Simulation summary

Q: What does vdW-DF3-opt2 give for InLi (space group #227)?
A: The incompressibility is 35 GPa.
As measured, it has a bulk modulus of 39 GPa (NaTl type).

Q: What does r2SCAN+D4, Reuss's bound, as under hydrostatic pressure give for gillespite (FeBaSi<sub>4</sub>O<sub>10</sub>)?
A: The incompressibility is 86 GPa.
Measurements on it find a bulk modulus of 62 GPa (gillespite I (tetragonal), single crystal, isothermal, static compression).